Compound & Space group & Theory & Distance to the next valence band [eV] \\
\hline
orthorhombic VO$_{2}$F & Pnma & r²SCAN+rVV10 & 0.00 \\